r2SCAN predicts that Zr2Pd2In (P4/mbm) has an interband ε2 (3 eV) of 15 and an interband ε2 (5 eV) of 11.